DFT results

crystal & case & theory & pre-kick H-Si surface-attachment bond length [Å] & atoms-in-molecules (AIM) charge on the kicked H before the impulse [e] \\
\hline
initially clean Si(100)-p(2×2) (asymmetric dimers) with 0.8 HF/nm² added & recoil ejection of H from the surface, primary knock-on atom H, 0.07 Å deeper than the outermost atom, 1 H–Si bond to the slab, directed along the normal toward vacuum, 1.18 nm² cell, 0 K & r2SCAN & 1.49 & -0.60 \\